Calculated properties

Sb substituting for S in Pt2SSe (P-4m2) (1 in 8) was studied in DFT-HSE06, where its substitution energy equals 2.23 eV.
Within sX-LDA, Be6 S5 Se1 (P31m) (remark: doubtful: it includes the strain energy of another functional's geometry) is found to have an energy of mixing from BeSe and BeS in the P-3m1 structure of 3.452 meV/atom.
Within r2SCAN+D3(BJ), NbTe5 (Cmcm) is found to have a density of states within about 0.4 eV of the Fermi level of 0.431 states/eV per atom.
A neutral zinc-site vacancy (site 2 of 2) in O6 Sb1 Sc1 Zn2 (R3) (40-atom supercell, elemental reference states) was studied in DFT-HSE06 (remark: doubtful: it includes the strain energy of another functional's geometry), where its formation energy equals 7.19 eV.
Mg1 Pt2 Si2 (C2/m) was studied in DFT-PBEsol, where its density of states within about 0.2 eV of the Fermi level equals 0.275 states/eV per atom.
Cu2 Ga1 In5 P4 S4 (I-42m) was studied in SOGGA11, where its energy of mixing from CuIn3P2S2 and CuGa3P2S2 in the P-4m2 structure equals -2.274 meV/atom.
Be3 S2 Se1 (C2/m) was studied in PET-OMat-S+D3(BJ) (machine-learned potential), where its shear modulus (Hill average) equals 25.27 GPa, its Young's modulus (Hill average) equals 62.69 GPa, its highest zone-centre vibration of the computed cell equals 623.8 cm⁻¹, its energy of mixing from BeSe and BeS in the P-3m1 structure equals 2.539 meV/atom and its Poisson's ratio (Hill average) equals 0.240.
Within DFT-PBEsol, the (100) surface of SmCoGe (Pnma) (10.9 Å film) is found to have a work function of 4.35 eV.
Within r2SCAN+rVV10, Al5 Ni4 Ru1 (P4/mmm) is found to have a volume of 12.0 Å³/atom.
Within DFT-PBEsol, the (11-20) surface of AgCu3Ni2Sn2 (R-3m) (8.6 Å film) is found to have a computed band gap of 0.00 eV.
A substitutional gallium impurity at the aluminum site (site 1 of 3) in Ag1 Al5 (P4/mmm) (substitution level 1/20) was studied in r2SCAN-L (remark: doubtful: it includes the strain energy of another functional's geometry), where its substitution energy equals 0.25 eV.
The (1 1 0) facet of Co2 Hf3 Rh1 (P4/mmm) (film thickness 8.9 Å) was studied in N12 (remark: doubtful), where its work function equals 3.69 eV.